a-SiO2 with a surface OH coverage of 4.1 per nm², reaction [C2H3O2]* + Ru(acac)3 → acac* + [C2H3O2]Ru(acac)2 (Ru(acac)3 = tris(acetylacetonato)ruthenium) at a full inhibitor layer of acetic acid (bound by AcOH + OH* → C2H3O2* + H2O; 3.4 per nm²), 1.45 nm² supercell
functional: r²SCAN+rVV10
remark: not checked against measurements; one patch of a glass that a learned potential made; the slab has a lower form
reaction energy with the products still adsorbed, referenced to the separated reactants: 0.72 eV
reaction energy including product desorption, relative to the separated reactants: 0.71 eV